First-principles data

## orthorhombic SnGeO4 in #65, (010) facet, 13.1-Å-thick slab
HSE06@PBE results
electron affinity: 6.28 eV

## trigonal InGa2P2Sb in #156, (11-20) facet, 6.1-Å-thick slab
PBEsol results
electron affinity: 4.81 eV